{"formula": "Si(001)-2x1:Cl", "case": "reaction H2(g) + Cl* → H* + HCl(g) (exchange with a surface group; the two bonds swap partners) at a surface Si atom, slab model with a 2.36 nm² lateral cell", "xc": "HSE06-D3(BJ)//r2SCAN+rVV10", "remark": "not checked against measurements", "E_ads before reaction (negative = bound) [eV]": -0.05, "ΔE_rxn from the separated reactants to the separated products [eV]": 0.75, "reaction energy to the adsorbed product state, referenced to the separated reactants, before desorption [eV]": 0.59, "desorption energy E_des (gaseous product) [eV]": 0.15}
{"formula": "α-cristobalite SiO2(101) with 4.9 single Si-OH groups per nm²", "case": "etch step (*O)3Si(CH3) + O(g) → (*O)3Si(CH2•) + OH(g) (O• taking H), periodic surface cell, 1.63 nm² in area", "xc": "HSE06-D3(BJ)//r2SCAN+rVV10", "remark": "not checked against measurements", "E_ads before reaction (negative = bound) [eV]": -0.17, "ΔE_rxn (separated reactants → separated products) [eV]": 0.02, "reaction energy to the adsorbed products, referenced to the separated reactants, excluding desorption [eV]": -0.42, "desorption energy of the product molecule [eV]": 0.45}